Relaxed structures from a DFT study of an adlayer of atomic Si on Ir(100)

They can include metastable forms and reference structures, such as a clean host or a free molecule. Learned potentials proposed many of the starting structures, and made any amorphous part.

A slab (Ir80Si21), relaxed in rev-vdW-DF2 with the first 48 atoms held:
101
Lattice="10.9144 0 0 0 10.9144 0 0 0 25" pbc="T T F"
Ir 0 0 6
Ir 2.729 0 6
Ir 5.457 0 6
Ir 8.186 0 6
Ir 0 2.729 6
Ir 2.729 2.729 6
Ir 5.457 2.729 6
Ir 8.186 2.729 6
Ir 0 5.457 6
Ir 2.729 5.457 6
Ir 5.457 5.457 6
Ir 8.186 5.457 6
Ir 0 8.186 6
Ir 2.729 8.186 6
Ir 5.457 8.186 6
Ir 8.186 8.186 6
Ir 1.364 1.364 7.929
Ir 4.093 1.364 7.929
Ir 6.822 1.364 7.929
Ir 9.55 1.364 7.929
Ir 1.364 4.093 7.929
Ir 4.093 4.093 7.929
Ir 6.822 4.093 7.929
Ir 9.55 4.093 7.929
Ir 1.364 6.822 7.929
Ir 4.093 6.822 7.929
Ir 6.822 6.822 7.929
Ir 9.55 6.822 7.929
Ir 1.364 9.55 7.929
Ir 4.093 9.55 7.929
Ir 6.822 9.55 7.929
Ir 9.55 9.55 7.929
Ir 0 0 9.859
Ir 2.729 0 9.859
Ir 5.457 0 9.859
Ir 8.186 0 9.859
Ir 0 2.729 9.859
Ir 2.729 2.729 9.859
Ir 5.457 2.729 9.859
Ir 8.186 2.729 9.859
Ir 0 5.457 9.859
Ir 2.729 5.457 9.859
Ir 5.457 5.457 9.859
Ir 8.186 5.457 9.859
Ir 0 8.186 9.859
Ir 2.729 8.186 9.859
Ir 5.457 8.186 9.859
Ir 8.186 8.186 9.859
Ir 1.366 1.357 11.743
Ir 4.093 1.354 11.742
Ir 1.366 4.1 11.743
Ir 4.093 4.103 11.742
Ir 6.824 1.345 11.751
Ir 9.549 1.346 11.752
Ir 6.824 4.112 11.751
Ir 9.549 4.111 11.752
Ir 1.351 6.826 11.779
Ir 4.1 6.829 11.773
Ir 6.817 6.824 11.781
Ir 9.557 6.82 11.789
Ir 1.351 9.546 11.779
Ir 4.1 9.543 11.773
Ir 6.817 9.547 11.781
Ir 9.557 9.551 11.788
Ir 0.011 2.728 13.631
Ir 5.462 2.729 13.611
Ir 2.721 0.018 13.694
Ir 2.722 5.439 13.695
Ir 2.773 2.728 13.836
Ir 8.177 2.728 13.757
Ir 8.184 8.185 13.85
Ir 5.424 0.026 13.926
Ir 8.192 0.028 13.863
Ir 5.424 5.431 13.925
Ir 8.192 5.429 13.865
Ir 0.015 8.186 13.893
Ir 2.73 8.186 13.856
Ir 5.437 8.186 13.877
Ir 0.027 0.033 14.006
Ir 0.027 5.424 14.005
Si 6.783 1.446 15.343
Si 9.561 1.469 15.345
Si 6.783 4.01 15.342
Si 9.561 3.987 15.344
Si 1.401 1.454 15.365
Si 1.401 4.003 15.364
Si 3.985 6.733 15.412
Si 1.475 6.77 15.429
Si 6.849 6.786 15.357
Si 9.506 6.805 15.385
Si 1.475 9.603 15.43
Si 3.984 9.641 15.414
Si 6.849 9.586 15.358
Si 9.505 9.567 15.385
Si 4.131 1.422 15.454
Si 4.131 4.035 15.452
Si 5.458 8.186 16.769
Si 10.896 8.186 16.827
Si 5.684 2.731 17.185
Si 1.243 2.731 17.404
Si 9.639 2.728 17.377

A slab (Ir80Si21), relaxed in rev-vdW-DF2 with the first 48 atoms held:
101
Lattice="10.9144 0 0 0 10.9144 0 0 0 25" pbc="T T F"
Ir 0 0 6
Ir 2.729 0 6
Ir 5.457 0 6
Ir 8.186 0 6
Ir 0 2.729 6
Ir 2.729 2.729 6
Ir 5.457 2.729 6
Ir 8.186 2.729 6
Ir 0 5.457 6
Ir 2.729 5.457 6
Ir 5.457 5.457 6
Ir 8.186 5.457 6
Ir 0 8.186 6
Ir 2.729 8.186 6
Ir 5.457 8.186 6
Ir 8.186 8.186 6
Ir 1.364 1.364 7.929
Ir 4.093 1.364 7.929
Ir 6.822 1.364 7.929
Ir 9.55 1.364 7.929
Ir 1.364 4.093 7.929
Ir 4.093 4.093 7.929
Ir 6.822 4.093 7.929
Ir 9.55 4.093 7.929
Ir 1.364 6.822 7.929
Ir 4.093 6.822 7.929
Ir 6.822 6.822 7.929
Ir 9.55 6.822 7.929
Ir 1.364 9.55 7.929
Ir 4.093 9.55 7.929
Ir 6.822 9.55 7.929
Ir 9.55 9.55 7.929
Ir 0 0 9.859
Ir 2.729 0 9.859
Ir 5.457 0 9.859
Ir 8.186 0 9.859
Ir 0 2.729 9.859
Ir 2.729 2.729 9.859
Ir 5.457 2.729 9.859
Ir 8.186 2.729 9.859
Ir 0 5.457 9.859
Ir 2.729 5.457 9.859
Ir 5.457 5.457 9.859
Ir 8.186 5.457 9.859
Ir 0 8.186 9.859
Ir 2.729 8.186 9.859
Ir 5.457 8.186 9.859
Ir 8.186 8.186 9.859
Ir 1.37 1.354 11.77
Ir 4.085 1.359 11.757
Ir 6.826 1.369 11.751
Ir 9.55 1.362 11.763
Ir 1.368 4.097 11.761
Ir 4.093 4.101 11.771
Ir 6.826 4.104 11.767
Ir 9.541 4.1 11.767
Ir 1.373 6.821 11.771
Ir 4.088 6.816 11.779
Ir 6.823 6.809 11.762
Ir 9.545 6.814 11.756
Ir 1.374 9.556 11.769
Ir 4.08 9.553 11.764
Ir 6.822 9.551 11.756
Ir 9.556 9.556 11.751
Ir 0.004 2.734 13.716
Ir 5.465 2.732 13.717
Ir 0.002 8.195 13.716
Ir 5.46 8.187 13.693
Ir 2.744 2.738 13.835
Ir 0.01 5.476 13.836
Ir 2.729 5.457 13.75
Ir 8.16 8.185 13.779
Ir 5.458 10.888 13.788
Ir 8.179 10.908 13.784
Ir 0.004 0.02 13.88
Ir 8.203 2.734 13.855
Ir 5.416 5.459 13.938
Ir 8.171 5.455 13.899
Ir 2.732 8.144 13.927
Ir 2.726 10.9 13.904
Si 6.788 1.298 15.284
Si 4.169 1.442 15.302
Si 1.409 4.139 15.321
Si 6.749 6.919 15.347
Si 9.627 6.897 15.302
Si 4.19 9.473 15.347
Si 9.472 9.51 15.286
Si 9.521 1.352 15.416
Si 1.344 1.455 15.39
Si 6.753 4.035 15.37
Si 9.634 4.074 15.382
Si 1.312 9.47 15.369
Si 6.813 9.54 15.523
Si 4.067 4.109 15.568
Si 1.384 6.796 15.566
Si 4.045 6.777 15.6
Si 3.034 0.042 16.857
Si 8.228 5.759 16.861
Si 7.813 2.525 17.038
Si 10.718 10.552 17.012
Si 0.249 2.991 17.094

A slab (Ir80Si21), relaxed in rev-vdW-DF2 with the first 48 atoms held:
101
Lattice="10.9144 0 0 0 10.9144 0 0 0 25" pbc="T T F"
Ir 0 0 6
Ir 2.729 0 6
Ir 5.457 0 6
Ir 8.186 0 6
Ir 0 2.729 6
Ir 2.729 2.729 6
Ir 5.457 2.729 6
Ir 8.186 2.729 6
Ir 0 5.457 6
Ir 2.729 5.457 6
Ir 5.457 5.457 6
Ir 8.186 5.457 6
Ir 0 8.186 6
Ir 2.729 8.186 6
Ir 5.457 8.186 6
Ir 8.186 8.186 6
Ir 1.364 1.364 7.929
Ir 4.093 1.364 7.929
Ir 6.822 1.364 7.929
Ir 9.55 1.364 7.929
Ir 1.364 4.093 7.929
Ir 4.093 4.093 7.929
Ir 6.822 4.093 7.929
Ir 9.55 4.093 7.929
Ir 1.364 6.822 7.929
Ir 4.093 6.822 7.929
Ir 6.822 6.822 7.929
Ir 9.55 6.822 7.929
Ir 1.364 9.55 7.929
Ir 4.093 9.55 7.929
Ir 6.822 9.55 7.929
Ir 9.55 9.55 7.929
Ir 0 0 9.859
Ir 2.729 0 9.859
Ir 5.457 0 9.859
Ir 8.186 0 9.859
Ir 0 2.729 9.859
Ir 2.729 2.729 9.859
Ir 5.457 2.729 9.859
Ir 8.186 2.729 9.859
Ir 0 5.457 9.859
Ir 2.729 5.457 9.859
Ir 5.457 5.457 9.859
Ir 8.186 5.457 9.859
Ir 0 8.186 9.859
Ir 2.729 8.186 9.859
Ir 5.457 8.186 9.859
Ir 8.186 8.186 9.859
Ir 1.372 1.348 11.779
Ir 9.544 1.348 11.778
Ir 4.081 1.358 11.767
Ir 6.831 1.352 11.766
Ir 1.372 4.109 11.779
Ir 4.081 4.1 11.767
Ir 6.831 4.106 11.766
Ir 9.544 4.11 11.778
Ir 1.371 6.802 11.763
Ir 4.079 6.8 11.752
Ir 6.835 6.798 11.754
Ir 9.54 6.801 11.763
Ir 1.371 9.57 11.763
Ir 4.08 9.572 11.752
Ir 6.835 9.573 11.754
Ir 9.54 9.571 11.763
Ir 5.452 8.186 13.594
Ir 10.91 8.186 13.636
Ir 0 2.729 13.684
Ir 5.468 2.729 13.692
Ir 8.173 2.729 13.732
Ir 2.739 8.186 13.747
Ir 2.728 2.729 13.808
Ir 5.459 5.473 13.805
Ir 8.165 8.186 13.75
Ir 5.459 10.899 13.804
Ir 2.732 0.004 14.017
Ir 2.732 5.454 14.018
Ir 10.908 5.468 13.973
Ir 10.908 10.904 13.972
Ir 8.152 0.017 14.062
Ir 8.152 5.441 14.063
Si 1.333 1.429 15.442
Si 4.217 1.392 15.364
Si 9.55 1.454 15.369
Si 1.333 4.029 15.442
Si 9.55 4.004 15.369
Si 4.217 4.065 15.364
Si 1.358 6.919 15.363
Si 4.149 6.898 15.364
Si 6.745 6.9 15.374
Si 9.548 6.922 15.363
Si 1.358 9.453 15.362
Si 4.149 9.475 15.364
Si 6.744 9.472 15.373
Si 9.548 9.45 15.362
Si 6.772 1.464 15.553
Si 6.772 3.994 15.553
Si 2.993 2.728 17.002
Si 10.591 2.728 17.173
Si 5.452 8.186 17.179
Si 1.259 8.187 17.383
Si 9.657 8.187 17.382

A slab (Ir80Si21), relaxed in rev-vdW-DF2 with the first 48 atoms held:
101
Lattice="10.9144 0 0 0 10.9144 0 0 0 25" pbc="T T F"
Ir 0 0 6
Ir 2.729 0 6
Ir 5.457 0 6
Ir 8.186 0 6
Ir 0 2.729 6
Ir 2.729 2.729 6
Ir 5.457 2.729 6
Ir 8.186 2.729 6
Ir 0 5.457 6
Ir 2.729 5.457 6
Ir 5.457 5.457 6
Ir 8.186 5.457 6
Ir 0 8.186 6
Ir 2.729 8.186 6
Ir 5.457 8.186 6
Ir 8.186 8.186 6
Ir 1.364 1.364 7.929
Ir 4.093 1.364 7.929
Ir 6.822 1.364 7.929
Ir 9.55 1.364 7.929
Ir 1.364 4.093 7.929
Ir 4.093 4.093 7.929
Ir 6.822 4.093 7.929
Ir 9.55 4.093 7.929
Ir 1.364 6.822 7.929
Ir 4.093 6.822 7.929
Ir 6.822 6.822 7.929
Ir 9.55 6.822 7.929
Ir 1.364 9.55 7.929
Ir 4.093 9.55 7.929
Ir 6.822 9.55 7.929
Ir 9.55 9.55 7.929
Ir 0 0 9.859
Ir 2.729 0 9.859
Ir 5.457 0 9.859
Ir 8.186 0 9.859
Ir 0 2.729 9.859
Ir 2.729 2.729 9.859
Ir 5.457 2.729 9.859
Ir 8.186 2.729 9.859
Ir 0 5.457 9.859
Ir 2.729 5.457 9.859
Ir 5.457 5.457 9.859
Ir 8.186 5.457 9.859
Ir 0 8.186 9.859
Ir 2.729 8.186 9.859
Ir 5.457 8.186 9.859
Ir 8.186 8.186 9.859
Ir 9.555 9.567 11.744
Ir 1.361 1.343 11.774
Ir 9.56 1.343 11.767
Ir 4.102 1.353 11.768
Ir 6.809 1.353 11.758
Ir 1.359 4.117 11.775
Ir 4.105 4.124 11.796
Ir 6.806 4.108 11.768
Ir 9.564 4.105 11.755
Ir 1.369 6.802 11.761
Ir 4.102 6.801 11.789
Ir 6.8 6.804 11.761
Ir 9.553 6.803 11.75
Ir 1.367 9.561 11.76
Ir 4.101 9.56 11.771
Ir 6.81 9.563 11.761
Ir 2.729 2.736 13.629
Ir 8.184 2.73 13.625
Ir 0.014 2.725 13.745
Ir 0.011 8.195 13.709
Ir 2.723 8.175 13.693
Ir 8.176 8.186 13.678
Ir 5.453 2.748 13.789
Ir 8.177 5.429 13.778
Ir 5.449 8.169 13.801
Ir 2.723 0.027 13.922
Ir 5.45 0.017 13.887
Ir 8.179 0.042 13.878
Ir 0.009 0.039 13.967
Ir 0.017 5.443 14.014
Ir 2.761 5.446 13.981
Ir 5.482 5.445 14.155
Si 9.5 6.884 15.233
Si 9.512 9.528 15.246
Si 9.441 3.924 15.31
Si 1.376 9.496 15.339
Si 6.853 9.495 15.334
Si 4.01 1.512 15.369
Si 6.894 1.495 15.37
Si 1.446 3.92 15.402
Si 1.408 6.911 15.37
Si 6.93 6.901 15.402
Si 4.046 9.44 15.352
Si 9.562 1.401 15.546
Si 1.357 1.411 15.56
Si 4.063 4.022 15.601
Si 6.871 4.003 15.561
Si 4.085 6.889 15.598
Si 5.43 0.026 16.703
Si 10.759 5.046 16.895
Si 9.856 8.4 17.255
Si 8.391 6.519 17.405
Si 1.396 8.257 17.42

A slab (Ir80Si22), relaxed in rev-vdW-DF2 with the first 48 atoms held:
102
Lattice="10.9144 0 0 0 10.9144 0 0 0 25" pbc="T T F"
Ir 0 0 6
Ir 2.729 0 6
Ir 5.457 0 6
Ir 8.186 0 6
Ir 0 2.729 6
Ir 2.729 2.729 6
Ir 5.457 2.729 6
Ir 8.186 2.729 6
Ir 0 5.457 6
Ir 2.729 5.457 6
Ir 5.457 5.457 6
Ir 8.186 5.457 6
Ir 0 8.186 6
Ir 2.729 8.186 6
Ir 5.457 8.186 6
Ir 8.186 8.186 6
Ir 1.364 1.364 7.929
Ir 4.093 1.364 7.929
Ir 6.822 1.364 7.929
Ir 9.55 1.364 7.929
Ir 1.364 4.093 7.929
Ir 4.093 4.093 7.929
Ir 6.822 4.093 7.929
Ir 9.55 4.093 7.929
Ir 1.364 6.822 7.929
Ir 4.093 6.822 7.929
Ir 6.822 6.822 7.929
Ir 9.55 6.822 7.929
Ir 1.364 9.55 7.929
Ir 4.093 9.55 7.929
Ir 6.822 9.55 7.929
Ir 9.55 9.55 7.929
Ir 0 0 9.859
Ir 2.729 0 9.859
Ir 5.457 0 9.859
Ir 8.186 0 9.859
Ir 0 2.729 9.859
Ir 2.729 2.729 9.859
Ir 5.457 2.729 9.859
Ir 8.186 2.729 9.859
Ir 0 5.457 9.859
Ir 2.729 5.457 9.859
Ir 5.457 5.457 9.859
Ir 8.186 5.457 9.859
Ir 0 8.186 9.859
Ir 2.729 8.186 9.859
Ir 5.457 8.186 9.859
Ir 8.186 8.186 9.859
Ir 6.823 6.797 11.747
Ir 9.549 6.806 11.744
Ir 6.823 9.574 11.747
Ir 9.549 9.566 11.744
Ir 1.384 1.352 11.771
Ir 4.078 1.351 11.786
Ir 6.835 1.352 11.79
Ir 9.531 1.354 11.765
Ir 1.384 4.105 11.771
Ir 4.078 4.106 11.786
Ir 6.835 4.106 11.79
Ir 9.531 4.103 11.766
Ir 1.38 6.809 11.764
Ir 4.078 6.8 11.762
Ir 1.38 9.562 11.764
Ir 4.078 9.571 11.762
Ir 5.451 2.729 13.631
Ir 10.909 2.729 13.646
Ir 5.452 8.186 13.644
Ir 8.192 8.186 13.64
Ir 0.003 5.467 13.738
Ir 0.001 8.186 13.698
Ir 2.726 8.186 13.728
Ir 0.003 10.905 13.738
Ir 5.446 0.011 13.935
Ir 2.713 2.729 13.948
Ir 5.446 5.447 13.935
Ir 8.183 2.729 13.967
Ir 8.21 5.47 14.031
Ir 8.21 10.902 14.031
Ir 2.696 5.489 14.087
Ir 2.696 10.882 14.087
Si 6.821 6.914 15.274
Si 6.821 9.458 15.274
Si 1.253 1.371 15.375
Si 4.138 1.424 15.44
Si 9.649 1.377 15.371
Si 4.138 4.033 15.44
Si 1.253 4.086 15.375
Si 9.649 4.079 15.371
Si 4.116 6.926 15.371
Si 9.621 6.91 15.355
Si 4.116 9.446 15.371
Si 9.62 9.461 15.355
Si 6.755 1.418 15.451
Si 6.755 4.039 15.451
Si 1.311 6.932 15.541
Si 1.311 9.439 15.54
Si 5.413 2.729 17.235
Si 6.84 8.186 17.231
Si 10.902 1.468 17.397
Si 10.902 3.987 17.397
Si 4.282 8.186 17.449
Si 9.417 8.186 17.457

A slab (Ir80Si22), relaxed in rev-vdW-DF2 with the first 48 atoms held:
102
Lattice="10.9144 0 0 0 10.9144 0 0 0 25" pbc="T T F"
Ir 0 0 6
Ir 2.729 0 6
Ir 5.457 0 6
Ir 8.186 0 6
Ir 0 2.729 6
Ir 2.729 2.729 6
Ir 5.457 2.729 6
Ir 8.186 2.729 6
Ir 0 5.457 6
Ir 2.729 5.457 6
Ir 5.457 5.457 6
Ir 8.186 5.457 6
Ir 0 8.186 6
Ir 2.729 8.186 6
Ir 5.457 8.186 6
Ir 8.186 8.186 6
Ir 1.364 1.364 7.929
Ir 4.093 1.364 7.929
Ir 6.822 1.364 7.929
Ir 9.55 1.364 7.929
Ir 1.364 4.093 7.929
Ir 4.093 4.093 7.929
Ir 6.822 4.093 7.929
Ir 9.55 4.093 7.929
Ir 1.364 6.822 7.929
Ir 4.093 6.822 7.929
Ir 6.822 6.822 7.929
Ir 9.55 6.822 7.929
Ir 1.364 9.55 7.929
Ir 4.093 9.55 7.929
Ir 6.822 9.55 7.929
Ir 9.55 9.55 7.929
Ir 0 0 9.859
Ir 2.729 0 9.859
Ir 5.457 0 9.859
Ir 8.186 0 9.859
Ir 0 2.729 9.859
Ir 2.729 2.729 9.859
Ir 5.457 2.729 9.859
Ir 8.186 2.729 9.859
Ir 0 5.457 9.859
Ir 2.729 5.457 9.859
Ir 5.457 5.457 9.859
Ir 8.186 5.457 9.859
Ir 0 8.186 9.859
Ir 2.729 8.186 9.859
Ir 5.457 8.186 9.859
Ir 8.186 8.186 9.859
Ir 1.365 1.342 11.748
Ir 4.09 1.342 11.748
Ir 6.823 1.342 11.748
Ir 9.547 1.342 11.748
Ir 1.365 4.114 11.747
Ir 4.09 4.114 11.747
Ir 6.822 4.114 11.747
Ir 9.547 4.114 11.747
Ir 1.374 6.805 11.777
Ir 4.083 6.805 11.777
Ir 6.832 6.805 11.777
Ir 9.54 6.805 11.777
Ir 1.374 9.567 11.778
Ir 4.083 9.567 11.777
Ir 6.832 9.567 11.778
Ir 9.54 9.567 11.778
Ir -0.001 8.186 13.628
Ir 5.456 8.187 13.628
Ir 2.726 2.727 13.685
Ir 5.454 2.729 13.681
Ir 8.183 2.726 13.685
Ir 10.911 2.729 13.684
Ir 2.728 8.184 13.878
Ir 8.185 8.183 13.879
Ir 2.727 5.456 13.991
Ir 5.456 5.481 13.959
Ir 8.184 5.455 13.989
Ir 10.913 5.481 13.96
Ir 2.727 10.913 14.008
Ir 5.455 10.894 13.955
Ir 8.184 10.912 14.009
Ir 10.912 10.894 13.956
Si 1.353 1.453 15.321
Si 4.099 1.453 15.319
Si 6.809 1.452 15.319
Si 9.556 1.453 15.322
Si 1.355 4.008 15.318
Si 4.099 4.009 15.317
Si 6.811 4.009 15.316
Si 9.555 4.009 15.319
Si 1.327 6.892 15.437
Si 4.132 6.892 15.436
Si 6.786 6.89 15.438
Si 9.587 6.891 15.438
Si 1.32 9.474 15.432
Si 4.135 9.475 15.433
Si 6.776 9.473 15.431
Si 9.593 9.474 15.433
Si 0.002 8.196 17.223
Si 5.457 8.194 17.222
Si 4.092 2.734 17.349
Si 6.818 2.733 17.349
Si 1.365 2.733 17.353
Si 9.546 2.734 17.353

A slab (Ir80Si22), relaxed in rev-vdW-DF2 with the first 48 atoms held:
102
Lattice="10.9144 0 0 0 10.9144 0 0 0 25" pbc="T T F"
Ir 0 0 6
Ir 2.729 0 6
Ir 5.457 0 6
Ir 8.186 0 6
Ir 0 2.729 6
Ir 2.729 2.729 6
Ir 5.457 2.729 6
Ir 8.186 2.729 6
Ir 0 5.457 6
Ir 2.729 5.457 6
Ir 5.457 5.457 6
Ir 8.186 5.457 6
Ir 0 8.186 6
Ir 2.729 8.186 6
Ir 5.457 8.186 6
Ir 8.186 8.186 6
Ir 1.364 1.364 7.929
Ir 4.093 1.364 7.929
Ir 6.822 1.364 7.929
Ir 9.55 1.364 7.929
Ir 1.364 4.093 7.929
Ir 4.093 4.093 7.929
Ir 6.822 4.093 7.929
Ir 9.55 4.093 7.929
Ir 1.364 6.822 7.929
Ir 4.093 6.822 7.929
Ir 6.822 6.822 7.929
Ir 9.55 6.822 7.929
Ir 1.364 9.55 7.929
Ir 4.093 9.55 7.929
Ir 6.822 9.55 7.929
Ir 9.55 9.55 7.929
Ir 0 0 9.859
Ir 2.729 0 9.859
Ir 5.457 0 9.859
Ir 8.186 0 9.859
Ir 0 2.729 9.859
Ir 2.729 2.729 9.859
Ir 5.457 2.729 9.859
Ir 8.186 2.729 9.859
Ir 0 5.457 9.859
Ir 2.729 5.457 9.859
Ir 5.457 5.457 9.859
Ir 8.186 5.457 9.859
Ir 0 8.186 9.859
Ir 2.729 8.186 9.859
Ir 5.457 8.186 9.859
Ir 8.186 8.186 9.859
Ir 4.091 6.8 11.748
Ir 6.822 6.798 11.749
Ir 9.551 6.801 11.75
Ir 4.091 9.571 11.748
Ir 6.822 9.573 11.749
Ir 9.551 9.571 11.75
Ir 1.364 1.345 11.774
Ir 4.093 1.349 11.776
Ir 6.821 1.346 11.777
Ir 9.549 1.348 11.777
Ir 1.364 4.113 11.773
Ir 4.093 4.109 11.776
Ir 6.821 4.111 11.777
Ir 9.549 4.109 11.777
Ir 1.363 6.801 11.752
Ir 1.363 9.571 11.752
Ir 0.002 2.729 13.724
Ir 2.724 2.729 13.726
Ir 5.468 2.729 13.719
Ir 8.173 2.729 13.721
Ir 0 8.186 13.689
Ir 2.725 8.186 13.685
Ir 5.455 8.186 13.678
Ir 8.185 8.186 13.682
Ir 0 0.013 13.99
Ir 2.726 0.014 13.988
Ir 5.467 0.013 13.965
Ir 8.173 0.014 13.976
Ir 0 5.445 13.99
Ir 2.725 5.444 13.988
Ir 5.467 5.444 13.966
Ir 8.173 5.444 13.976
Si 1.365 6.907 15.331
Si 4.1 6.905 15.31
Si 6.818 6.904 15.315
Si 9.542 6.907 15.319
Si 1.365 9.465 15.329
Si 4.1 9.467 15.309
Si 6.818 9.468 15.315
Si 9.542 9.466 15.318
Si 1.363 1.443 15.45
Si 4.133 1.443 15.373
Si 9.513 1.445 15.375
Si 1.363 4.014 15.449
Si 4.133 4.014 15.372
Si 9.512 4.013 15.374
Si 6.819 1.466 15.566
Si 6.82 3.991 15.566
Si 3.02 2.731 17.134
Si 10.623 2.732 17.138
Si 4.105 8.187 17.337
Si 6.813 8.187 17.339
Si 1.374 8.189 17.368
Si 9.536 8.189 17.355

A slab (Ir80Si22), relaxed in rev-vdW-DF2 with the first 48 atoms held:
102
Lattice="10.9144 0 0 0 10.9144 0 0 0 25" pbc="T T F"
Ir 0 0 6
Ir 2.729 0 6
Ir 5.457 0 6
Ir 8.186 0 6
Ir 0 2.729 6
Ir 2.729 2.729 6
Ir 5.457 2.729 6
Ir 8.186 2.729 6
Ir 0 5.457 6
Ir 2.729 5.457 6
Ir 5.457 5.457 6
Ir 8.186 5.457 6
Ir 0 8.186 6
Ir 2.729 8.186 6
Ir 5.457 8.186 6
Ir 8.186 8.186 6
Ir 1.364 1.364 7.929
Ir 4.093 1.364 7.929
Ir 6.822 1.364 7.929
Ir 9.55 1.364 7.929
Ir 1.364 4.093 7.929
Ir 4.093 4.093 7.929
Ir 6.822 4.093 7.929
Ir 9.55 4.093 7.929
Ir 1.364 6.822 7.929
Ir 4.093 6.822 7.929
Ir 6.822 6.822 7.929
Ir 9.55 6.822 7.929
Ir 1.364 9.55 7.929
Ir 4.093 9.55 7.929
Ir 6.822 9.55 7.929
Ir 9.55 9.55 7.929
Ir 0 0 9.859
Ir 2.729 0 9.859
Ir 5.457 0 9.859
Ir 8.186 0 9.859
Ir 0 2.729 9.859
Ir 2.729 2.729 9.859
Ir 5.457 2.729 9.859
Ir 8.186 2.729 9.859
Ir 0 5.457 9.859
Ir 2.729 5.457 9.859
Ir 5.457 5.457 9.859
Ir 8.186 5.457 9.859
Ir 0 8.186 9.859
Ir 2.729 8.186 9.859
Ir 5.457 8.186 9.859
Ir 8.186 8.186 9.859
Ir 4.093 1.364 11.736
Ir 4.093 4.093 11.735
Ir 4.093 6.821 11.736
Ir 4.093 9.55 11.735
Ir 1.357 1.364 11.753
Ir 6.828 1.364 11.754
Ir 9.55 1.364 11.812
Ir 1.337 4.093 11.785
Ir 6.848 4.093 11.785
Ir 9.55 4.093 11.793
Ir 1.357 6.822 11.753
Ir 6.828 6.821 11.754
Ir 9.55 6.821 11.812
Ir 6.848 9.55 11.786
Ir 9.55 9.55 11.794
Ir 1.337 9.55 11.784
Ir 2.713 0.003 13.755
Ir 5.473 0.003 13.761
Ir 8.208 0.004 13.83
Ir 10.895 0.005 13.829
Ir 2.713 2.725 13.755
Ir 5.473 2.725 13.761
Ir 8.208 2.723 13.83
Ir 10.896 2.724 13.831
Ir 2.713 5.46 13.755
Ir 5.473 5.46 13.76
Ir 8.208 5.461 13.831
Ir 10.895 5.462 13.829
Ir 2.713 8.182 13.754
Ir 5.473 8.182 13.762
Ir 8.207 8.181 13.83
Ir 10.895 8.181 13.831
Si 4.092 1.364 15.219
Si 4.094 4.093 15.229
Si 4.092 6.821 15.219
Si 4.093 9.55 15.228
Si 1.321 1.364 15.332
Si 6.872 1.364 15.33
Si 1.371 4.093 15.335
Si 6.821 4.092 15.331
Si 1.321 6.822 15.332
Si 6.872 6.821 15.33
Si 6.822 9.55 15.332
Si 1.371 9.551 15.335
Si 9.553 4.093 15.422
Si 9.553 9.55 15.422
Si 2.799 1.36 17.344
Si 2.787 4.09 17.347
Si 2.802 6.819 17.344
Si 2.788 9.545 17.346
Si 5.431 1.366 17.352
Si 5.446 4.096 17.354
Si 5.434 6.82 17.353
Si 5.447 9.557 17.356

A slab (Ir80Si22), relaxed in rev-vdW-DF2 with the first 48 atoms held:
102
Lattice="10.9144 0 0 0 10.9144 0 0 0 25" pbc="T T F"
Ir 0 0 6
Ir 2.729 0 6
Ir 5.457 0 6
Ir 8.186 0 6
Ir 0 2.729 6
Ir 2.729 2.729 6
Ir 5.457 2.729 6
Ir 8.186 2.729 6
Ir 0 5.457 6
Ir 2.729 5.457 6
Ir 5.457 5.457 6
Ir 8.186 5.457 6
Ir 0 8.186 6
Ir 2.729 8.186 6
Ir 5.457 8.186 6
Ir 8.186 8.186 6
Ir 1.364 1.364 7.929
Ir 4.093 1.364 7.929
Ir 6.822 1.364 7.929
Ir 9.55 1.364 7.929
Ir 1.364 4.093 7.929
Ir 4.093 4.093 7.929
Ir 6.822 4.093 7.929
Ir 9.55 4.093 7.929
Ir 1.364 6.822 7.929
Ir 4.093 6.822 7.929
Ir 6.822 6.822 7.929
Ir 9.55 6.822 7.929
Ir 1.364 9.55 7.929
Ir 4.093 9.55 7.929
Ir 6.822 9.55 7.929
Ir 9.55 9.55 7.929
Ir 0 0 9.859
Ir 2.729 0 9.859
Ir 5.457 0 9.859
Ir 8.186 0 9.859
Ir 0 2.729 9.859
Ir 2.729 2.729 9.859
Ir 5.457 2.729 9.859
Ir 8.186 2.729 9.859
Ir 0 5.457 9.859
Ir 2.729 5.457 9.859
Ir 5.457 5.457 9.859
Ir 8.186 5.457 9.859
Ir 0 8.186 9.859
Ir 2.729 8.186 9.859
Ir 5.457 8.186 9.859
Ir 8.186 8.186 9.859
Ir 1.365 9.55 11.737
Ir 4.092 9.55 11.736
Ir 6.822 9.55 11.736
Ir 9.549 9.55 11.737
Ir 1.368 1.385 11.774
Ir 4.099 1.38 11.769
Ir 6.815 1.38 11.769
Ir 9.546 1.385 11.774
Ir 1.357 4.093 11.806
Ir 4.088 4.093 11.798
Ir 6.827 4.093 11.798
Ir 9.558 4.093 11.806
Ir 1.368 6.8 11.774
Ir 4.099 6.806 11.769
Ir 6.815 6.806 11.769
Ir 9.546 6.8 11.774
Ir 0 0.013 13.747
Ir 0 8.173 13.747
Ir 2.733 0.019 13.759
Ir 5.457 0.02 13.762
Ir 8.181 0.019 13.759
Ir 2.73 2.752 13.82
Ir 5.457 2.765 13.753
Ir 8.184 2.752 13.819
Ir 2.73 5.434 13.819
Ir 5.457 5.42 13.754
Ir 8.184 5.434 13.82
Ir 2.734 8.167 13.759
Ir 5.457 8.165 13.763
Ir 8.181 8.167 13.759
Ir 0 2.751 13.926
Ir 0 5.435 13.923
Si 1.367 9.55 15.22
Si 9.548 9.55 15.221
Si 4.095 9.55 15.218
Si 6.819 9.55 15.218
Si 1.384 1.342 15.34
Si 9.53 1.342 15.341
Si 4.125 1.453 15.322
Si 6.789 1.453 15.322
Si 4.125 6.732 15.322
Si 6.79 6.733 15.323
Si 1.384 6.843 15.34
Si 9.531 6.843 15.34
Si 1.504 4.093 15.54
Si 9.411 4.093 15.54
Si 4.101 8.222 17.329
Si 6.813 8.223 17.33
Si 4.101 10.879 17.328
Si 6.814 10.879 17.328
Si 1.373 8.23 17.36
Si 9.542 8.229 17.361
Si 1.373 10.869 17.36
Si 9.543 10.869 17.361
